Computed values

With r2SCAN, we obtain for lithium orthophosphate (Li3PO4) (#215) a calculated smallest direct gap of 6.378 eV. Experimentally, Li3PO4 (γ, Pnma) has a band gap of 8.0 eV (single crystal). Calculations on Ba2NI (P63/mmc) (at 0.5 GPa) with HISS+SOC yield a calculated band gap of 2.3 eV. Calculations on Hf3 S3 Se1 Te2 (#157) with r²SCAN+D3(BJ) yield a volume of 26 Å³ per atom. With AM05, we obtain for manganese(IV) oxide (MnO2) (#58) (P = 4.5 GPa) a net moment of 1.0 μB per atom.